Computed values

a free-standing (111) film of 6 cation layers cut from polar orthorhombic (Pca21) ZrO2, polar axis c, 1×2 cell, with 2 × (OH⁻ added on the positive face and H⁺ added on the negative face) per 92 Å² cell by PBEsol on r2SCAN+rVV10 geometries (remark: not checked against measurements; sensitive to the arrangement of H) => vacuum level difference between the polar faces (positive minus negative) 0.23 eV
O vacancy occupied by a single H atom in amorphous In-Ga-Zn-O (In:Ga:Zn = 1:1:4), q = 0, d(H–Zn) = 1.57 Å, d(H–In) = 1.95 Å, d_min(H···O) = 2.34 Å by r2SCAN (remark: a learned potential made the glass) => Bader charge of H -0.43 e